Computed values

Q: What does DFT (PBEsol) give for beta-TiCl3?
A: The average DOS within approximately ±0.4 eV of the Fermi level is 0.521 states/eV per atom.

Q: What does DFT (PBE) give for Zr3STe5 (P3m1)?
A: The average DOS within approximately ±0.4 eV of the Fermi level is 0.308 states/eV per atom.

Q: What does DFT (PBE) give for Pb substituting for Pt (next to 3 Fe, 1 Mo and 4 Sn) in MoFePt2Sn2 (R3m) (1 in 8)?
A: The average DOS within approximately ±0.4 eV of the Fermi level is 0.915 states/eV per atom, the electron spin polarization in an energy window around EF is -11.24 %, the total spin moment per cell is 20.34 Bohr magnetons and the highest spin magnetic moment among all atomic sites is 3.171 Bohr magnetons.

Task: estimate the PBE+D3(BJ) result for V_W⁰ (site 1 of 2) in orthorhombic WTe2 (24 atoms per supercell).
Answer: average DOS within approximately ±0.4 eV of the Fermi level 0.447 states/eV per atom